DFT results

Q: What does r2SCAN+U give for monoclinic V4TiCoO12 (No. 5)?
A: The electron effective mass at 16° from [10−1] is 2.8 m_0, the electron effective mass along [010] is 3.7 m_0 and the electron effective mass at 20° from [101] is 4.0 m_0.

Task: estimate the r²SCAN result for SrPaMoO6 (P-31c).
Answer: m_e* in the ab plane 1.5 m_0 and m_e*[001] 8.7 m_0